DFT results

rev-vdW-DF2//r2SCAN+rVV10 run on AlCl3 precursor or reactant on an unpassivated monoclinic ZrO2(-111) surface, 0.75 intact molecules per nm² (remark: not checked against measurements; counts from the monomer, though the vapour can be largely dimers; at best metastable, as a reacted form is lower in r2SCAN+rVV10) finished: adsorption energy (negative if bound) = -3.09 eV
r2SCAN+rVV10 run on otherwise chlorine-terminated Si(001)-2×1 surface, reaction SbH3(g) → SbH2* + H* (dissociative adsorption) at the two atoms of one dimer (bare Si and bare Si), 2.36 nm² surface cell (remark: this method missed its lab check on barriers) finished: activation barrier (from the adsorbed state) = 0.44 eV, transition-state energy (relative to the separated reactants) = -0.69 eV, reverse barrier = 2.15 eV
r2SCAN+rVV10 run on yttrium and tantalum co-doped ZrO2, monoclinic P21/c polymorph, 6.25% and 6.25% of cation sites respectively, epitaxially strained to the (001) plane of the polar phase at +2% biaxial strain, in its own lowest-energy orientation, single Zr28Y2Ta2O64 SQS finished: effective coordination number of Y = 6.7, mean bond length of Y = 2.252 Å, effective coordination number of Zr = 6.6, mean bond length of Zr = 2.139 Å, effective coordination number of Ta = 6.4, mean bond length of Ta = 2.041 Å
HSE06 (partly with r2SCAN force constants) + T-matrix and Boltzmann transport run on wurtzite GaN (P63mc), Ca on Ga's site, charge -1, no free-carrier scattering, 1e20 defects/cm³, averaged over directions (remark: the same calculation in r2SCAN missed its lab check on dopants that give free carriers; the defect's scattering is probably a little low) finished: lattice thermal conductivity at 300 K (free paths limited by boundaries to 20 nm) = 18.1 W/(m K), lattice thermal conductivity at 300 K (free paths limited by boundaries to 100 nm) = 42.8 W/(m K), lattice thermal conductivity at 300 K (free paths limited by boundaries to 1000 nm) = 81.1 W/(m K)
CCSD(T)//ωB97X-D3(BJ) run on the gas-phase dissociative electron attachment e⁻ + PhOMe → C7H7O (SMILES [CH2]Oc1ccccc1) + H⁻, parent molecule: anisole (remark: not checked against measurements) finished: thermochemical threshold energy at 0 K = 3.42 eV
HSE06 (relaxed in HSE06) run on interstitial H in amorphous InGaZnO4 of low density (5.53 g/cm³) (remark: a learned potential made the glass; not checked against measurements; the RPA puts such levels lower in energy) finished: standard deviation over sites of the transition level (+1/-1, counting only the hydride at -1) = 0.18 eV
r2SCAN + spin-orbit coupling + Boltzmann transport with a constant mean free path run on Ca2Pt2Cd (#71), r2SCAN-relaxed structure, a < b < c (remark: the same calculation in r2SCAN missed its lab check) finished: apparent carrier density from the size of the mean Hall coefficient at 295 K = 3.50 ×10²² cm⁻³, Hall mobility at 295 K per nm of mean free path = 1.11 cm²/(V s)
HSE06 on r2SCAN geometries run on amorphous In-Ga-Zn oxide (In:Ga:Zn = 1:1:4), O atom (bonded to 1 In, 1 Ga and 1 Zn; 3.32 Å from the defect) at interstitial H (charge -1; as H on metal; nearest metals Ga at 1.6 Å, Zn at 2.6 Å, Zn at 2.9 Å, Zn at 3.0 Å and Zn at 3.0 Å) (remark: such values missed their lab check; a learned potential made the glass; usually not the lowest form at this charge) finished: quadrupole coupling C_Q of ¹⁷O = 5.53 MHz
PBE0-D3(BJ)//ωB97X-D3(BJ) run on gas-phase dissociative electron attachment e⁻ + GeH2(NHMe2) → GeH(NHMe2)⁻ (as loosely held pieces) + H (remark: not checked against measurements) finished: thermochemical threshold energy at 0 K = 2.52 eV
r2SCAN-D4/SMD//B3LYP-D4 with no outer waters run on aqueous conversion of [MoO2(C2H3O2)(OH)(H2O)2] (distorted octahedral, singlet, ligand bound by 1 carboxyl O) to [MoO2(C2H3O2)(OH)(H2O)] (octahedral, singlet, ligand bound by 2 carboxyl O), balanced by liquid water; ligand, in any protonation state: acetate (remark: not checked against measurements) finished: standard Gibbs energy change at 25 °C = -8.1 kJ/mol
rev-vdW-DF2 run on SiCl2/W(110) adsorption system (remark: this method missed its lab check; some starts fell apart, so it may be short-lived) finished: adsorption energy (negative if bound) = -3.08 eV, formation energy (against HCl(g), SiH4(g) and H2(g)) = -3.28 eV
LAK + Landauer transport run on interstitial O at the Σ23 (5 -14 3)/(-5 -13 6) asymmetric GB of bcc Mo, θ = 40.5°, site no. 3 of 86 in order of increasing energy from a machine-learning potential, 0.66 solutes per nm² (remark: the same calculation in r2SCAN missed its lab check on pure metals' clean boundaries) finished: specific resistance added to the clean boundary's = 0.025 fΩ m², specific resistance = 1.00 fΩ m², mean electron reflection probability (incident from the (5 -14 3) grain) = 54.4 %, mean electron reflection probability (incident from the (-5 -13 6) grain) = 53.6 %, Landauer conductance per area = 0.5395 ×10¹⁵ S/m²